{"compound": "CuFeCoSnGe", "space_group": "Pmma", "system": "spins up-down-up-down", "method": "HSE06", "calculated band gap [eV]": 0.00}
{"compound": "TiTaSnS6", "space_group": "Cm", "system": "on the lattice of HfTaSnS6", "method": "rVV10", "density of states within about 0.2 eV of the Fermi level [states/eV per atom]": 0.323}
{"compound": "LiHS", "space_group": "Pmc21", "method": "PET-OMAD-S+D3(BJ) (machine-learned potential)", "formation energy [eV per atom]": -0.86, "experiment": "LiHS (phase not stated): formation enthalpy -254.4 kJ/mol, or -0.8789 eV/atom"}
{"compound": "SrAgSb", "space_group": "P-6m2", "method": "PBEsol", "bulk modulus [GPa]": 50}
{"compound": "Ca2LaTaO6", "space_group": "R-3", "method": "HSE06", "formation energy [eV per atom]": -3.23}
{"compound": "Y5InN6", "space_group": "P2/m", "method": "PBEsol", "volume [Å³ per atom]": 14.0}
{"compound": "Cu7Au2", "space_group": "P-31m", "method": "HSE12s", "calculated band gap [eV]": 0.00}
{"compound": "BN", "space_group": "Fmm2", "system": "+4.5% shear strain between [100] and [010]", "method": "GFN1-xTB (tight binding)", "calculated band gap [eV]": 3.75, "experiment": "unstrained BN (h-BN, P63/mmc): band gap 6.1 eV"}
{"compound": "ordered SnS1.2Te0.8", "space_group": "P3m1", "method": "TASK", "density of states within about 0.4 eV of the Fermi level [states/eV per atom]": 0.180}
{"compound": "Nb2Co4Al3", "space_group": "P-3m1", "method": "PBEsol", "bulk modulus [GPa]": 185}
{"compound": "K5HCl4", "space_group": "R-3m", "method": "HSE06", "calculated smallest direct gap [eV]": 5.146}
{"compound": "Sr2Ca2Bi2Se", "space_group": "I4/mmm", "system": "at 4 GPa", "method": "PBEsol", "median energy of the optical transitions [eV]": 2.614}
{"compound": "C2H8FN4O4P", "space_group": "Cc", "method": "rVV10", "remark": "doubtful: the cell isn't fully relaxed", "hole mass (harmonic mean over directions) [m_e]": 8.985}
{"compound": "FeIr6Cu", "space_group": "P4/mmm", "method": "LDA", "remark": "doubtful", "bulk modulus [GPa]": 362}
{"compound": "Fe9Al2Ga", "space_group": "C2/m", "system": "Immm order", "method": "r²SCAN", "calculated band gap [eV]": 0.00}
{"compound": "Y2Mn3CoPb4", "space_group": "P-4m2", "method": "PET-OMat-S (machine-learned potential)", "remark": "not the ground state", "lowest optical phonon at the zone centre (negative if imaginary) [cm⁻¹]": -55.93}
{"compound": "α-tetrathiafulvalene (C6H4S4)", "system": "at 8 GPa", "method": "HSE06+D3(BJ)", "calculated smallest direct gap [eV]": 1.504}
{"compound": "Cu2Ge", "space_group": "P4/nmm", "method": "SevenNet-l3i5 (machine-learned potential)", "energy relative to the Fm-3m structure [meV/atom]": -104.9}
{"compound": "C2H6Cu", "space_group": "P21/c", "method": "r2SCAN+D3(BJ)", "volume [Å³ per atom]": 7.4}
{"compound": "In2Al2NAs3", "space_group": "Pmm2", "method": "MS1", "formation energy [eV per atom]": -0.36}
{"compound": "ZnGaSnSb3", "space_group": "Imm2", "method": "PBEsol", "lowest optical phonon at the zone centre (negative if imaginary) [cm⁻¹]": 37.51}
{"compound": "Sr3Sb2O8", "space_group": "R-3m", "method": "evGW0@PBEsol", "calculated band gap [eV]": 5.14}
{"compound": "VTiPtSe6", "space_group": "P3m1", "method": "rev-vdW-DF2", "formation energy [eV per atom]": -0.71}
{"compound": "YIrGe2", "space_group": "Cmcm", "method": "r²SCAN", "elastic Debye temperature [K]": 250.0}